Simulation summary

Compound  Functional  Remark  E_form (ref. CH₄(g), NH₃(g), H₂(g)) [eV]
CH₃N(C)CH₂CH₂NCH on the Al/Ni-terminated (110) surface of NiAl  rev-vdW-DF2  this method missed its lab check  6.16